Calculated properties

hexagonal Mg₃In intermetallic [No. 194], neutral In-on-Mg antisite, 24 atoms per supercell / OFR2 / mean density of states in a window of roughly ±0.4 eV centred on EF 0.414 states/eV per atom
Hf2Ti3CN4 [I4mm], Zr substituting for Hf (next to 1 C and 5 N), 10% Zr / rSCAN / mean density of states in a window of roughly ±0.4 eV centred on EF 0.362 states/eV per atom